Calculated properties

Compound, Symmetry, System, Method, Remark, Result
BN, F-43m, "B on N's site, charge 0, spin 1, about Cs symmetry, nucleus: N with 4 B at 1.55 to 1.58 Å, 2.6 Å from the atom with the most spin, mean of 2 alike", PBEsol on HSE06 geometries, the ground state is unsure, isotropic part of the nitrogen-14 hyperfine tensor 3.06 MHz; ¹⁴N anisotropic hyperfine constant b (A∥ = a + 2b) 1.46 MHz; ¹⁴N quadrupole coupling constant e²qQ/h -0.24 MHz; atomic spin population (Voronoi partitioning) 0.047 electrons
wurtzite GaN, P63mc, "Li on Ga's site next to interstitial Li, charge +1, spin 1, about Cs symmetry, nucleus: N with 4 Ga at 1.93 to 1.95 Å, 2.98 Å from the atom with the most spin, mean of 2 alike", HSE06 hybrid DFT, -, isotropic part of the nitrogen-14 hyperfine tensor 1.95 MHz; ¹⁴N anisotropic hyperfine constant b (A∥ = a + 2b) 1.61 MHz; ¹⁴N quadrupole coupling constant e²qQ/h 0.39 MHz; quadrupolar asymmetry parameter η_Q 0.26; atomic spin population (Voronoi partitioning) 0.057 electrons; s-orbital spin population in the atom's PAW sphere 0.002 electrons
AlN, -, "pair made of germanium substituting for aluminum and sulfur substituting for nitrogen, charge -1, spin 1/2, about Cs symmetry, nucleus: N with 4 Al at 1.86 to 1.91 Å, 3.16 Å from the atom with the most spin", r2SCAN on HSE06 geometries, in a test radical the isotropic part was over 25% off the all-electron value, isotropic part of the nitrogen-14 hyperfine tensor 21.2 MHz; ¹⁴N anisotropic hyperfine constant b (A∥ = a + 2b) 1.64 MHz
beta-Si3N4, -, "rhenium substituting for silicon, charge 0, spin 1/2, about Cs symmetry, nucleus: N with 2 Si at 1.72 Å and 1 Re at 2.04 Å, 2.04 Å from the atom with the most spin", PBEsol on HSE06 geometries, -, isotropic part of the nitrogen-14 hyperfine tensor -5.25 MHz; ¹⁴N anisotropic hyperfine constant b (A∥ = a + 2b) 0.94 MHz; ¹⁴N quadrupole coupling constant e²qQ/h -2.26 MHz; atomic spin population (Voronoi partitioning) 0.037 electrons
monoclinic HfO2, -, "pair made of nitrogen substituting for oxygen and scandium substituting for hafnium, charge +1, spin 1/2, on the O site with 3 Hf at a mean 2.08 Å, about C1 symmetry, nucleus: N with 1 O at 1.39 Å, 1 Sc at 2.13 Å and 1 Hf at 2.22 Å, part of the defect and with the most spin", HSE06 hybrid DFT, -, isotropic part of the nitrogen-14 hyperfine tensor 33.1 MHz; ¹⁴N anisotropic hyperfine constant b (A∥ = a + 2b) 40.5 MHz; ¹⁴N quadrupole coupling constant e²qQ/h -7.33 MHz; quadrupolar asymmetry parameter η_Q 0.49; atomic spin population (Voronoi partitioning) 0.792 electrons; s-orbital spin population in the atom's PAW sphere 0.022 electrons